Computed values

Calculations on CuLa$_2$N$_3$ (Immm) (+2.4% isotropic strain within the (100) plane) with PBEsol yield a density of states within about 0.2 eV of the Fermi level of 0.716 states/eV per atom, a spin polarisation near the Fermi level of -12.01 %, a largest spin moment on one atom of 0.054 μB, an energy relative to the unstrained cell of 14.80 meV/atom and a mean in-plane stress, positive in tension of 6.345 GPa. Calculations on RuNb$_7$ (Im$\bar{3}$m) ([001] axis strained uniaxially by +3%) with r2SCAN yield a density of states within about 0.2 eV of the Fermi level of 1.049 states/eV per atom, an energy relative to the unstrained cell of 9.158 meV/atom and a uniaxial stress, positive in tension of 6.033 GPa. Calculations on TaS2 (R-3m) (-1% uniaxial strain along [11-20]) with HSE03 yield a density of states within about 0.2 eV of the Fermi level of 0.428 states/eV per atom and a mean Fermi velocity of 6.043 10⁵ m/s. Calculations on Co$_2$RhSc$_3$Ge$_3$ (Amm2) with AM05 yield a density of states within about 0.2 eV of the Fermi level of 0.527 states/eV per atom. Calculations on Al$_4$ScY$_3$ (Im$\bar{3}$m) with LDA yield a density of states within about 0.2 eV of the Fermi level of 0.401 states/eV per atom. With LDA, we obtain for Cu$_3$Pt$_3$Hf$_2$ (Pmmm) a density of states within about 0.2 eV of the Fermi level of 0.710 states/eV per atom. With r2SCAN, we obtain for NiCoSi$_2$ (P2$_1$) (using the CoPtSi$_2$ cell parameters) a density of states within about 0.2 eV of the Fermi level of 0.470 states/eV per atom. Calculations on AlB2-type PuB$_2$ (P6/mmm) (ε = +3% along [0001], all other strain components zero) with LDA (remark: not the ground state) yield a density of states within about 0.2 eV of the Fermi level of 1.830 states/eV per atom, a mean Fermi velocity of 1.422 10⁵ m/s, a spin polarisation near the Fermi level of 70.40 %, a largest spin moment on one atom of 3.628 μB, an energy relative to the unstrained cell of 11.27 meV/atom and a uniaxial stress, positive in tension of 11.03 GPa.